{"formula": "Lu₂Ge₂O₇", "sg": "C2/m, monoclinic", "case": "substitutional N impurity at the O site (site 3 of 3), substitution level 1/21", "xc": "GGA-PBEsol", "calculated E_LUMO − E_HOMO [eV]": 0.859}
{"formula": "In₂PBi", "sg": "I4̄2d, tetragonal", "case": "neutral P monovacancy, 32 atoms per supercell", "xc": "DFT-LDA", "calculated E_LUMO − E_HOMO [eV]": 0.000}
{"formula": "VSr₃Si₂O₈", "sg": "P3̄m1, trigonal", "case": "substitutional As impurity at the Si site, substitution level 1/6", "xc": "DD-RSH-CAM", "calculated E_LUMO − E_HOMO [eV]": 2.644, "net spin magnetisation per cell [Bohr magnetons]": 8, "highest spin magnetic moment among all atomic sites [Bohr magnetons]": 2.326}
{"formula": "Sr3Al2MoO9", "sg": "P-3m1", "xc": "M06", "calculated E_LUMO − E_HOMO [eV]": 3.460}